Calculations on orthorhombic Cs$_{2}$PdICl$_{3}$ (Amm2) with HSE06 yield a computed E$_{g}$^dir of 2.51 eV, a computed band-gap energy (incl. SOC) of 2.37 eV and a computed direct band gap with SOC of 2.39 eV.

Calculations on SrCaAuSi3 (Fmmm) with r2SCAN yield a DOS at E$_{F}$ with SOC of 0.13 per eV per atom.

Calculations on tetragonal SrPt$_{2}$Ge$_{2}$ (I4/mmm) with r2SCAN yield a Pt 5d orbital occupancy per atom of 9.1, a centre of gravity of the occupied Pt 5d states with respect to the Fermi energy of -3.72 eV, a Ge 4s orbital occupancy per atom of 1.5, a centre of gravity of the occupied Ge 4s states with respect to the Fermi energy of -9.00 eV, a Ge 4p orbital occupancy per atom of 3.0 and a centre of gravity of the occupied Ge 4p states with respect to the Fermi energy of -3.69 eV.

With r2SCAN, we obtain for orthorhombic Sc$_{7}$Pd$_{2}$Se$_{2}$ (Imm2) a shear modulus of 38.9 GPa, an E-modulus of 101 GPa, a transverse contraction ratio of 0.30, a mass density of 5.00 g/cm^3, a bulk modulus (K) of 84.4 GPa and a universal elastic anisotropy (A$_{U}$) of 0.27.

With r2SCAN with spin–orbit coupling, we obtain for monoclinic ScMnC (C2/m) a MAE/V of 0.16 MJ/m³ and a magnetic anisotropy energy (MAE) of 0.036 meV per magnetic atom.

Calculations on tetragonal Hf$_{2}$Cu$_{3}$ (I4/mmm) with r2SCAN yield an intraband plasma frequency of 2.95 eV, a √⟨v_F²⟩ of 3.33 ×10⁵ m/s, a resistivity–mean free path product (ρλ) of 20.4 ×10⁻¹⁶ Ω m², a lowest plasma frequency ω$_{p}$ of 2.05 eV, a ħω_p (max) of 3.31 eV and a resistivity–mean free path product along the best axis of 16.4 ×10⁻¹⁶ Ω m².

Calculations on hexagonal Y$_{3}$Pt$_{2}$Zn$_{3}$ (P$\bar{6}$2m) with r2SCAN yield a mass density of 8.43 g/cm^3.

With r2SCAN, we obtain for Tl2WO4 (P-3m1) an ab-plane effective electron mass of 0.98 m0 and a conduction-band effective mass along c of 1.5 m0.

Calculations on V2CoNi5 (Pbam) with r2SCAN yield an on-site magnetic moment m_V of 0.97 μ_B and an on-site magnetic moment m_Co of -1.25 μ_B.

Calculations on orthorhombic TaCoRhPd (Pmmm) with r2SCAN yield an enthalpy of formation of -0.36 eV/atom.

Calculations on orthorhombic Y$_{3}$Ag (Immm) with r2SCAN yield a dip position in the reflection spectrum of 570 nm and a R$_{min}$ at the reflectivity dip of 47 %.

Calculations on orthorhombic RaTa$_{6}$O$_{16}$ (Amm2) with r2SCAN yield a Ta 5d orbital occupancy per atom of 2.3, an occupied Ta 5d band center relative to the valence band maximum of -4.19 eV, an O 2p orbital occupancy per atom of 4.9 and an occupied O 2p band center relative to the valence band maximum of -2.86 eV.

Calculations on La2Ni4PtSb3 (P-4m2) with r2SCAN yield a ρλ along the worst axis of 26.6 ×10⁻¹⁶ Ω m².

With r2SCAN+rVV10, we obtain for monoclinic K$_{2}$MgBr$_{6}$ (C2/m) a small-sphere absorption in water over the 400–700 nm range of 38 μm²/μm³ and a small-sphere absorption in water over the 700–1350 nm range of 0.80 μm²/μm³.

With r2SCAN+U, we obtain for monoclinic K$_{3}$PuV$_{2}$O$_{8}$ (C2/m) a computed electronic band gap of 1.29 eV.

Calculations on tetragonal La$_{4}$PdIn$_{3}$ (P4/mmm) with r2SCAN yield an orbital-resolved DOS at E$_{F}$ for La 5d (eV⁻¹ per La atom) of 0.87, an orbital-resolved DOS at E$_{F}$ for La 4f (eV⁻¹ per La atom) of 0.097, an orbital-resolved DOS at E$_{F}$ for Pd 4d (eV⁻¹ per Pd atom) of 0.13, an orbital-resolved DOS at E$_{F}$ for In 5s (eV⁻¹ per In atom) of 0.040 and an orbital-resolved DOS at E$_{F}$ for In 5p (eV⁻¹ per In atom) of 0.41.